formula & symmetry & theory & remark & result \\
\hline
Ru-Ni-Al compound RuNi$_2$Al$_3$ & P$\bar{3}$m1 & r2SCAN & - & ρ × λ parallel to the c axis 10.20 10⁻¹⁶ Ω m² \\
nickel niobium telluride NiNbTe & P3m1 & r2SCAN+SOC & - & D(E) averaged from about 0.2 eV below to about 0.2 eV above E$_F$ 0.809 states/eV per atom \\
PdPt5Cu2 & I4/mmm & HSE12s & - & D(E) averaged from about 0.2 eV below to about 0.2 eV above E$_F$ 0.597 states/eV per atom \\
ordered In$_{0.2}$Al$_{0.8}$N & Imm2 & r2SCAN & without LO-TO splitting & top zone-centre optical mode 789 1/cm \\